DFT-PBEsol gives the fcc Ag(111) / fcc Ir(111) junction (listed from the bottom up, matched at 12:13 surface cells, strained by up to 1.3%, each crystal's close-packed rows turned from the last one's by 16°) (remark: the same calculation in r2SCAN missed its lab check; an idealized interface) a work of adhesion between lower Ag and upper Ir of 2.65 J m-2.
DFT (r2SCAN) predicts that cubic zinc-blende AlN with 12.5% of the cations substituted by Be and 12.5% by Si (stress-free, one quasi-random Al36Be6Si6N48 cell) (remark: not checked against measurements) has an a-axis lattice parameter of 4.300 angstrom.
r2SCAN+rVV10//rev-vdW-DF2 predicts that the dissociation of adsorbed HCOOH into adsorbed HCOO and H on Cl-precovered Mo(110) (8.9 Cl atoms per nm²) (1.12 nm² cell) (remark: the same calculation in rev-vdW-DF2 missed its lab check on clean surfaces' barriers; the layer rearranges into a higher form than its reference, and a lower one may exist) has an activation energy from the adsorbed reactant of 0.34 eV and a transition-state energy relative to the separately adsorbed products of 0.93 eV.
DFT-PBEsol predicts that randomly distributed substitutional Pt on Ni sites in NiSi (space group Pnma) (12.0 per 100 lattice sites, or 24% of the Ni sites) has a d_min(Pt–Pt) of 2.73 angstrom, a d_min(Pt–Ni) of 2.63 angstrom, a d_min(Pt–Si) of 2.32 angstrom, a d_min(Ni–Ni) of 2.62 angstrom, a d_min(Ni–Si) of 2.21 angstrom and a d_min(Si–Si) of 2.52 angstrom.
hybrid DFT (HSE06) gives interstitial Si in 3C-SiC (space group F-43m) (in its lowest form at each charge) (remark: not checked against measurements) a (+4/+3) charge transition level above the VBM at -1.5% hydrostatic volume change of 1.466 eV, a (+4/+3) charge transition level above the VBM at +1.5% hydrostatic volume change of 1.502 eV, an E_v-referenced +4/+3 charge-state transition energy at -2% biaxial strain in the (001) plane, most favourable orientation of 1.296 eV, an E_v-referenced +4/+3 charge-state transition energy at +2% biaxial strain in the (001) plane, most favourable orientation of 1.239 eV, a CTL (+4/+3) from the valence band edge at -1% strain, [110] uniaxial loading, most favourable orientation of 1.393 eV and a CTL (+4/+3) from the valence band edge at +1% strain, [110] uniaxial loading, most favourable orientation of 1.435 eV.
optB88-vdW//rev-vdW-DF2 predicts that the reaction AlH2(N(CH3)3)* → AlH(N(CH3)3)* + H* on Al/Co-terminated CoAl(110) (remark: this method puts whole depositions too far uphill) has a reaction energy for separately adsorbed reactants and products of -0.36 eV.
r2SCAN with half a core hole gives an O atom (neighbours Ga at 1.92 Å (which has 5 O), Zn at 2.03 Å (5 O), In at 2.14 Å (6 O), In at 2.28 Å (6 O)) in amorphous In-Ga-Zn oxide (In:Ga:Zn = 2:2:1) (defect-free, quenched sample 1, 1 eV broadening, energy scale calibrated to ZnO's measured peak) (remark: such values missed their lab check; a learned potential made the glass) an O K-edge absorption onset at a cross section of 0.25 Mb of 531.05 eV, a centroid energy of the O K-edge absorption spectrum between 528 and 548 eV of 539.21 eV, a location of the 1st of 3 maxima in the O K-edge absorption cross-section of 534.5 eV, an energy position of oxygen K-edge XANES peak 2 of 3 of 538.8 eV and a hν at O K-edge XAS peak 3 of 3 of 541.7 eV.
rev-vdW-DF2 on r2SCAN+rVV10 geometries predicts that one NO molecule in amorphous SiC:H dielectric whose H atomic fraction is 42% (represented by Si₄₀C₄₄H₆₀) (at one cell's bottleneck, centred 1.54 Å from the nearest atom of the undisturbed glass, closest contact O to H 1.98 Å) (remark: not checked against measurements; the glass is a bond-switching model; the search can miss sites where the gas takes an electron or reacts; for the intact gas, which may also react with the glass) has a permeation barrier (highest point on the lowest-barrier path through the glass, relative to the free gas) of 1.57 eV and an E_a for diffusion (highest transition state on the easiest route through the glass vs. the most stable site) of 1.54 eV.